Compound, Symmetry, System, Method, Result
Mg2RhIn3, Pmma, "neutral N interstitial, 24-atom cell", r²SCAN, largest shift of a host atom 0.189 Å
SnZn4GeSi2As8, #1, -, MS1, density of states within about 0.4 eV of the Fermi level 0.082 states/eV per atom